Within hybrid DFT (HSE06), Sc4Mn5RuSn2 (C2/m) is found to have a net magnetization of 1.57 μ_B/atom.
Within DFT (LDA), CoNi2Ga (P4/mmm) is found to have a net magnetization of 0.47 μ_B/atom.